DFT results

Compound, Case, Method, Remark, Result
the gas-phase reaction CoCp(CO)2 → Co(CO)2 + Cp, -, CCSD(T)//PBE0-D3(BJ), not checked against measurements; a large T1 diagnostic, molar reaction enthalpy at 298 K 395.7 kJ/mol
clean Si(100)-p(2×2) surface with asymmetric dimers, "C atom (in C4H10Ga; bonded to 3 H and C; one of 2 alike) of reacted GaEt3 (split into C4H10Ga (on Si) and C2H5 (on Si)), adsorbate coverage of 0.85 per nm²", HSE06 ΔSCF on r²SCAN+rVV10 geometries, "its lab check passed, but had no case like this; other products may be lower", binding energy E_b of the carbon 1s level with respect to the vacuum level of the surface without adsorbates (calibrated to one measured line) 289.48 eV
"methyl-terminated amorphous SiO₂ with residual OH (2.8 Si-CH₃ and 1.4 OH per nm²), a model of SiOCH", "reaction OH* + OctPO3H2 → C8H18O3P* + H2O (OctPO3H2 = octylphosphonic acid), 2.90 nm² supercell, gas pressure 10 Pa", transition-state theory on ωB97M-V//r²SCAN+rVV10, not checked against measurements; one patch of a glass that a learned potential made; the slab may have a lower form, Arrhenius activation energy for product desorption into the gas phase at 250 °C 0.38 eV; log10(k_des/s⁻¹) of the gaseous product at 250 °C 11.5
"stack of α-In2Se3 (fourfold side down), α-In2Se3 (fourfold side up) and α-In2Se3 (fourfold side down) (bottom to top) in AbBcA BaCcB CaAbC stacking", "stacking listed bottom to top, anions in uppercase", DFT-LDA, not checked against measurements, calculated band-gap energy 0.3 eV